DFT results

According to HSE06, a F$_{2}$GeO$_{4}$V$_{2}$(110) slab (Pnma) (top layer O, then V, from the bulk band edges) has an E$_{vac}$ − E$_{CBM}$ of 3.23 eV.

At the HSE06 level, a CrVO4-type InO$_{4}$P(111) slab (Cmcm) (top layer half a plane of In, then O, from the bulk band edges) shows an E$_{vac}$ − E$_{CBM}$ of 4.80 eV.

According to HSE06, a Ba$_{4}$In$_{2}$S$_{5}$Te$_{2}$(101) slab (P4/mbm) (top layer Ba, then Te, from the bulk band edges) has an E$_{vac}$ − E$_{CBM}$ of 1.62 eV.

According to r²SCAN, an orthorhombic F$_{3}$Yb(001) slab (top layer 2 F, then F, from the bulk band edges) has an E$_{vac}$ − E$_{CBM}$ of 6.62 eV.

At the r²SCAN level, a BF$_{4}$Tl(100) slab (Pnma) (top layer F (out of BF$_{3}$), then BF$_{2}$ (out of BF$_{3}$), TlF, TlF, BF$_{3}$, BF$_{3}$ and TlF, from the bulk band edges) shows an E$_{vac}$ − E$_{CBM}$ of 2.78 eV.

According to HSE06, the (01-11) surface of Ba5Nb4O15 (P-3m1) (ending in BaO over Ba, from the bulk band edges) has an E$_{vac}$ − E$_{CBM}$ of 0.88 eV.

At the r²SCAN level, a Ba$_{2}$GeO$_{4}$(010) slab (P2$_{1}$/c) (top layer half a plane of Ba$_{2}$O$_{2}$, then Ba, 2 O, GeO, GeO, 2 O, Ba and Ba$_{2}$O$_{2}$, from the bulk band edges) shows an E$_{vac}$ − E$_{CBM}$ of -0.31 eV.

At the HSE06 level, an O$_{6}$SrV$_{2}$(001) slab (Pnma) (top layer O, then O and VO, from the bulk band edges) shows an E$_{vac}$ − E$_{CBM}$ of 3.94 eV.

At the HSE06 level, a C$_{16}$H$_{12}$MnN$_{2}$O$_{4}$(112) slab (P-1) (top layer H (out of CH), then O (out of OH$_{2}$), N, half a plane of C, H, 2 H (out of OH$_{2}$), C (out of CH) and C, from the bulk band edges) shows an E$_{vac}$ − E$_{CBM}$ of 3.45 eV.

At the HSE06 level, a BeCdS$_{2}$(100) slab (Pmc2$_{1}$) (top layer CdS, then BeS, from the bulk band edges) shows an E$_{vac}$ − E$_{CBM}$ of 2.77 eV.

At the HSE06 level, a B$_{12}$BeC$_{2}$(10-14) slab (R-3m) (top layer half a plane of Be, then 3 B, from the bulk band edges) shows an E$_{vac}$ − E$_{CBM}$ of 4.80 eV.

At the HSE06 level, a Br$_{4}$KTl(101) slab (Pnna) (top layer K, then Br, from the bulk band edges) shows an E$_{vac}$ − E$_{CBM}$ of 4.02 eV.